First-principles data

HfZr3Ti2S4Se8 (P1) was studied in rVV10 (remark: doubtful: the cells may differ in a second way, such as a distortion that only some of them made, so their differences needn't come from the stated change), where its energy of mixing from Hf2TiS2Se4 and Zr2TiS2Se4 in the C2/m structure equals -0.269 meV/atom.

Within HSE06+D3(BJ), HfZrTiS2Se4 (P-1) (remark: doubtful: it includes the strain energy of another functional's geometry) is found to have an energy of mixing from Hf2TiS2Se4 and Zr2TiS2Se4 in the C2/m structure of 0.174 meV/atom.